Calculated properties

(100)-oriented Ag2O2Pd surface (Immm), 10.7 Å film; DFT-PBE; theoretical bandgap: 0.00 eV
La3AgSiS7 (P63); HSE06@PBE; theoretical bandgap: 3.06 eV
Si (C2/m); HSE06@PBE; theoretical bandgap: 0.76 eV; vs lab value: Si (cubic, Fd-3m): band gap = 1.12 eV (298 K)
(10-10)-oriented NaSbSn surface (P6_3mc), 3.7 Å film; rSCAN; theoretical bandgap: 0.65 eV
(11-20)-oriented AlGaPSb surface (P3m1), 4.1 Å film; HSE06+D3(BJ); theoretical bandgap: 2.26 eV
(11-20)-oriented BeS3SeZn3 surface (P3m1), 9.4 Å film; DFT-PBEsol; theoretical bandgap: 2.49 eV
(010)-oriented AlBN2 surface (Cm), 5.4 Å film; HSE06@PBE; theoretical bandgap: 3.34 eV
(110)-oriented Au2KNa surface (P4/mmm), 10.7 Å film; DFT-PBE; theoretical bandgap: 0.00 eV